amorphous Mg$_{70}$Zn$_{27}$Au$_3$ by r2SCAN meta-GGA (remark: a learned potential made the glass; this method failed its lab check) → total thermal conductivity at 100 K 5.70 W/m-K, total thermal conductivity at 150 K 8.35 W/m-K, total thermal conductivity at 200 K 10.9 W/m-K, total thermal conductivity at 250 K 13.4 W/m-K, total thermal conductivity at 400 K 20.7 W/m-K, total thermal conductivity at 500 K 25.5 W/m-K
amorphous B32Ti30Ta23W15 by r2SCAN meta-GGA (remark: a learned potential made the glass; this method failed its lab check) → total thermal conductivity at 600 K 8.25 W/m-K
amorphous Ni$_{44}$Ti$_{27}$Al$_{19}$P$_{10}$ by r2SCAN meta-GGA (remark: a learned potential made the glass; some cells are partly ordered; this method failed its lab check) → total thermal conductivity at 100 K 1.74 W/m-K, total thermal conductivity at 150 K 2.47 W/m-K, total thermal conductivity at 200 K 3.13 W/m-K, total thermal conductivity at 250 K 3.76 W/m-K, total thermal conductivity at 400 K 5.59 W/m-K, total thermal conductivity at 500 K 6.80 W/m-K
amorphous Ta50N28B22 by r2SCAN meta-GGA (remark: a learned potential made the glass; this method failed its lab check) → total thermal conductivity at 100 K 1.27 W/m-K, total thermal conductivity at 150 K 1.81 W/m-K, total thermal conductivity at 200 K 2.33 W/m-K, total thermal conductivity at 250 K 2.85 W/m-K, total thermal conductivity at 400 K 4.36 W/m-K, total thermal conductivity at 500 K 5.36 W/m-K
amorphous Mg$_{60}$Ni$_{21}$Al$_{19}$ by r2SCAN meta-GGA (remark: a learned potential made the glass; this method failed its lab check) → total thermal conductivity at 100 K 3.13 W/m-K, total thermal conductivity at 150 K 4.58 W/m-K, total thermal conductivity at 200 K 5.96 W/m-K, total thermal conductivity at 250 K 7.30 W/m-K, total thermal conductivity at 400 K 11.3 W/m-K, total thermal conductivity at 500 K 14.0 W/m-K
amorphous Zr$_{60}$Ta$_{34}$Si$_6$ by r2SCAN meta-GGA (remark: a learned potential made the glass; this method failed its lab check) → total thermal conductivity at 100 K 2.02 W/m-K, total thermal conductivity at 150 K 2.87 W/m-K, total thermal conductivity at 200 K 3.70 W/m-K, total thermal conductivity at 250 K 4.53 W/m-K, total thermal conductivity at 400 K 7.03 W/m-K, total thermal conductivity at 500 K 8.73 W/m-K
amorphous Zr$_{67}$B$_{19}$La$_{14}$ by r2SCAN meta-GGA (remark: a learned potential made the glass; this method failed its lab check) → total thermal conductivity at 100 K 1.78 W/m-K, total thermal conductivity at 150 K 2.53 W/m-K, total thermal conductivity at 200 K 3.26 W/m-K, total thermal conductivity at 250 K 3.99 W/m-K, total thermal conductivity at 400 K 6.20 W/m-K, total thermal conductivity at 500 K 7.71 W/m-K
amorphous Mo$_{61}$Cu$_{23}$Al$_{16}$ by r2SCAN meta-GGA (remark: a learned potential made the glass; some cells are partly ordered; this method failed its lab check) → total thermal conductivity at 600 K 11.1 W/m-K
amorphous Zr$_{56}$B$_{25}$Ir$_{14}$Si$_5$ by r2SCAN meta-GGA (remark: a learned potential made the glass; this method failed its lab check) → total thermal conductivity at 100 K 1.55 W/m-K, total thermal conductivity at 150 K 2.18 W/m-K, total thermal conductivity at 200 K 2.78 W/m-K, total thermal conductivity at 250 K 3.37 W/m-K, total thermal conductivity at 400 K 5.16 W/m-K, total thermal conductivity at 500 K 6.38 W/m-K
amorphous Mo$_{59}$Nb$_{25}$Ti$_{16}$ by r2SCAN meta-GGA (remark: a learned potential made the glass; some cells are partly ordered; this method failed its lab check) → total thermal conductivity at 600 K 14.2 W/m-K
amorphous Mo$_{77}$Cu$_{23}$ by r2SCAN meta-GGA (remark: a learned potential made the glass; some cells are partly ordered; this method failed its lab check) → total thermal conductivity at 600 K 13.6 W/m-K
amorphous Ni67Ca16P12W5 by r2SCAN meta-GGA (remark: a learned potential made the glass; this method failed its lab check) → total thermal conductivity at 600 K 8.61 W/m-K